At the r²SCAN level, Li4TiCO6 [C2, monoclinic] (-3% (001) biaxial strain, out-of-plane dimension fixed) shows an orientationally averaged effective hole mass (harmonic average) of 1.947 m_e, a strain energy per atom of 11.95 meV per atom and a ⟨σ_∥⟩ (tension positive) of -6.934 GPa.

At the r²SCAN level, a sheet of Ba5SnO6 (on the lattice of Pb5SnO6) (remark: doubtful: the gap is so narrow that the bands may be inverted) shows an orientationally averaged effective hole mass (harmonic average) of 2.744 m_e.

According to r²SCAN, Ba2OCl2 [Cmmm, orthorhombic] (remark: doubtful) has an orientationally averaged effective hole mass (harmonic average) of 3.036 m_e.

According to GGA-PBEsol, ZrSnGe4Si2O16 [Cm, monoclinic] (-1.6% strain applied along the [001] axis) has an orientationally averaged effective hole mass (harmonic average) of 1.457 m_e, a strain energy per atom of 2.408 meV per atom and an axial stress under uniaxial loading (tensile positive) of -4.552 GPa.

At the r²SCAN level, magnesium orthogermanate (Mg2GeO4) [P-3m1, trigonal] (biaxially strained by -0.5% in the (0001) plane) shows an orientationally averaged effective hole mass (harmonic average) of 5.115 m_e.

At the revPBE+D3(BJ) level, orthorhombic zinc germanium dinitride shows an orientationally averaged effective hole mass (harmonic average) of 0.480 m_e.

According to r²SCAN, Ca2H3PO6 [P-62m, hexagonal] (+1.2% strain applied along the [0001] axis) (remark: doubtful) has an orientationally averaged effective hole mass (harmonic average) of 1.791 m_e.

According to r²SCAN, Na4SnS4 [P-421c] (-2% uniaxial strain along [110]) has an orientationally averaged effective hole mass (harmonic average) of 1.075 m_e.

At the GGA-PBEsol level, Sr2ScNbO6 [Pmm2] (remark: doubtful) shows an orientationally averaged effective hole mass (harmonic average) of 1.450 m_e.

At the GGA-PBEsol level, Ga2PAs [Pmn2_1, orthorhombic] (biaxially strained by +2% in the (001) plane) shows an orientationally averaged effective hole mass (harmonic average) of 0.125 m_e, a strain energy per atom of 6.425 meV per atom and a ⟨σ_∥⟩ (tension positive) of 2.360 GPa.

At the optB88-vdW level, SiSn [F-43m] shows an orientationally averaged effective hole mass (harmonic average) of 0.059 m_e, a G_VRH of 37.77 GPa, a polycrystalline Young's modulus (Hill) of 91.28 GPa, a single-crystal elastic constant C11 of 89.25 GPa and a single-crystal elastic constant C12 of 33.59 GPa.

According to PW91, MgZnSi2As4 [I-4, tetragonal] (-1.2% strain applied along the [110] axis) has an orientationally averaged effective hole mass (harmonic average) of 0.190 m_e.

According to r2SCAN+D3(BJ), tetrabromostannane (SnBr4) [P2_1/c, monoclinic] (external pressure of 4 GPa) has an orientationally averaged effective hole mass (harmonic average) of 0.789 m_e.

According to r²SCAN, Sc2InGaO6 [P-3m1, trigonal] has an orientationally averaged effective hole mass (harmonic average) of 0.752 m_e.

According to r2SCAN+D3(BJ), MgSnO2 [Imma, orthorhombic] (-2.4% strain applied along the [010] axis) (remark: doubtful) has an orientationally averaged effective hole mass (harmonic average) of 0.628 m_e.

According to LDA, Cd4S3Te [Cm, monoclinic] has an orientationally averaged effective hole mass (harmonic average) of 0.234 m_e.

According to GGA-PBE, ZrTi3O8 [P1, triclinic] (biaxially strained by +0.5% in the (001) plane) (remark: doubtful) has an orientationally averaged effective hole mass (harmonic average) of 2.940 m_e.

According to GGA-PBE, TiSiC2 [P3m1, trigonal] (P3m1 atomic arrangement with 38% mixed pairs) has an orientationally averaged effective hole mass (harmonic average) of 0.647 m_e and an energy relative to the ordered P63mc structure of -31.92 meV per atom.

According to GGA-PBEsol, Y2ScInN4 [R3m, rhombohedral] (shear strain of +0.75% between the [1-100] and [0001] directions) has an orientationally averaged effective hole mass (harmonic average) of 0.423 m_e, a strain energy per atom of 0.218 meV per atom and a stress in shear of 0.719 GPa.

According to GGA-PBEsol, K2BrI [P4/mmm] has an orientationally averaged effective hole mass (harmonic average) of 1.043 m_e, a G_VRH of 6.91 GPa, a polycrystalline Young's modulus (Hill) of 17.69 GPa, a single-crystal elastic constant C11 of 22.36 GPa and a single-crystal elastic constant C12 of 13.95 GPa.

At the TPSS level, proustite silver orthothioarsenite (biaxially strained by -3.6% in the (0001) plane) shows an orientationally averaged effective hole mass (harmonic average) of 0.562 m_e.

At the GGA-PBE level, TiSi2O6 [C222, orthorhombic] (+2.4% (100) biaxial strain, out-of-plane dimension fixed) shows an orientationally averaged effective hole mass (harmonic average) of 2.197 m_e.

According to LDA, CdZn4Te5 [I-4m2, tetragonal] (-0.5% strain applied along the [001] axis) has an orientationally averaged effective hole mass (harmonic average) of 0.173 m_e, a strain energy per atom of 0.073 meV per atom and an axial stress under uniaxial loading (tensile positive) of -0.215 GPa.

At the GGA-PBE level, Ba3Ti2SnO9 [Cm, monoclinic] (remark: doubtful) shows an orientationally averaged effective hole mass (harmonic average) of 1.208 m_e.

According to r2SCAN+D3(BJ), CsRbSnI6 [F-43m] (remark: doubtful: the gap is so narrow that the bands may be inverted) has an orientationally averaged effective hole mass (harmonic average) of 0.827 m_e.

At the GGA-PBE level, cadmium zirconate (CdZrO3) [R3c, rhombohedral] shows an orientationally averaged effective hole mass (harmonic average) of 2.340 m_e.

According to GLLB-SC, ScGe2SbTe5 [P3m1, trigonal] (biaxially strained by -1.5% in the (0001) plane) has an orientationally averaged effective hole mass (harmonic average) of 0.127 m_e.

At the GGA-PBEsol level, NaGaSe2 [I-42d] shows an orientationally averaged effective hole mass (harmonic average) of 0.446 m_e, a single-crystal elastic constant C11 of 63.49 GPa, a single-crystal elastic constant C12 of 25.23 GPa, a single-crystal elastic constant C13 of 25.80 GPa and a single-crystal elastic constant C33 of 24.23 GPa.

According to GGA-PBEsol, Ti4Pt3NiGe4 [R3m] has an orientationally averaged effective hole mass (harmonic average) of 0.799 m_e.

At the GGA-PBE level, LaLuSi2O7 [C2, monoclinic] (remark: doubtful) shows an orientationally averaged effective hole mass (harmonic average) of 1.991 m_e.

According to PW91, AlB3P4 [P-43m, cubic] (+1.5% strain applied along the [111] axis) has an orientationally averaged effective hole mass (harmonic average) of 0.306 m_e.

According to r²SCAN, SnPbO2 [Cm, monoclinic] has an orientationally averaged effective hole mass (harmonic average) of 1.480 m_e.